Calculated properties

formula	space group	system	theory	remark	result	experiment
orthorhombic TaRh₂Co	Ama2	-	r2SCAN	doubtful: the cells may be in different spin or electronic states, so their differences needn't come from the stated change	volume 13.6 A^3/atom	-
Ge3H12AlN	R3m	-	HSE06	-	calculated smallest direct gap 5.379 eV; reciprocal of the direction-averaged inverse hole effective mass 1.726 m_e	-
HfNb2WC4	R3m	-	HSE06	-	N(E) within ~0.2 eV of EF 0.250 states/eV per atom	-
trigonal VSn₂PtSe₈	P3̄m1	-	HSE06	-	net magnetization 0.08 Bohr magnetons per atom	-
hexagonal TaMoC₂	P6̄m2	-	LDA	-	N(E) within ~0.2 eV of EF 0.492 states/eV per atom; Fermi velocity averaged over the Fermi surface 3.751 10⁵ m/s	-
tetragonal ordered Hg₀.₂₅Zn₀.₇₅Se	P4̄m2	-	r2SCAN	-	calculated VBM–CBM gap 1.00 eV	-
tetragonal Ba₂SrAlO	P4/mmm	-	PBEsol	-	lowest zone-center optical phonon frequency (negative if imaginary) 48.36 1/cm	-
rhombohedral CuPtO₃	R3̄	-	PBEsol	-	volume 10.6 A^3/atom	-
Na2Fe2OSe2	I4/mmm	spins parallel	GAM	-	net magnetization 1.14 Bohr magnetons per atom	-
orthorhombic InGaAlN₃	I2₁2₁2₁	-	PBEsol	doubtful: a label or description may not fit the structure that was computed	volume 12.3 A^3/atom	-
trigonal ZrSiC₂	P3m1	(0001)-plane biaxial strain: +1%	PBEsol	-	calculated smallest direct gap 0.472 eV	-
Cu10AlIn	P-62m	+2% biaxial strain in the (0001) plane	PBEsol	-	volume 12.6 A^3/atom	-
monoclinic HfVSeTe₃	Pm	-	rVV10	-	lowest zone-center optical phonon frequency (negative if imaginary) 66.33 1/cm	-
rhombohedral VRe	R3̄m	-	HSE06	doubtful: it includes the strain energy of another functional's geometry	formation energy -0.08 eV atom⁻¹	-
VAl4	Im-3m	-	MACE-MPA-0 (machine-learned potential)	-	compression modulus 68 GPa	-
cubic CrAlF₆	Fm3̄m	same cell size and shape as MoAlF₆	HSE06	-	calculated VBM–CBM gap 4.84 eV	-
orthorhombic NaTlO	Pmmn	-	HSE06	doubtful: it relaxed to a cell whose proportions differ from the given one's by over 8%	aggregate shear-wave velocity VS 1.395 km s⁻¹; ΘD (elastic) 166.8 K	-
trigonal In₃AlP₂As₂	P3m1	-	optB86b-vdW	-	calculated VBM–CBM gap 0.23 eV	-
trigonal CsAgRuCl₆	P312	-	HSE06	doubtful: the cells may be in different spin or electronic states, so their differences needn't come from the stated change	calculated VBM–CBM gap 0.34 eV	-
tetragonal AgAlTiSe₄	I4̄	-	optB88-vdW	-	formation energy -0.79 eV atom⁻¹	-
monoclinic nickel diselenide (NiSe₂)	C2/m	(001)-plane biaxial strain: +3.6%	MVS	-	N(E) within ~0.2 eV of EF 0.577 states/eV per atom	-
BaLaFeSbO6	Cm	-	PBEsol	-	calculated VBM–CBM gap 0.00 eV	-
TiVSTe3	P3m1	on the lattice of TiTaSTe3	r²SCAN+rVV10	-	N(E) within ~0.2 eV of EF 0.579 states/eV per atom; spin polarization P close to the Fermi level 52.17 %; maximum site-projected spin moment 1.726 Bohr magnetons	-
chalcopyrite zinc tin antimonide	-	+1.5% strain applied along the [100] axis	HISS	-	calculated VBM–CBM gap 0.83 eV	unstrained ZnSnSb2 (chalcopyrite, I-42d): band gap = 0.4 eV (298 K)